DFT results

compound, symmetry, functional, result
Ag2Al2Se3S, C2, GGA-PBEsol, formation enthalpy -0.62 eV per atom
rhombohedral Li2TlBiBr6, R-3, HSE, "density 4.383 g/cm3; mean nearest-neighbour distance 2.813 Å; lattice parameter a 7.022 Å; unit-cell parameter c 24.14 Å; ⟨dNN⟩ (Bi site, 6-fold coordination) 2.864 Å"